Simulation summary

WMoTe4 (tungsten molybdenum telluride) [P21/m] by r²SCAN → DOS near EF (about ±0.4 eV) 0.260 states/eV per atom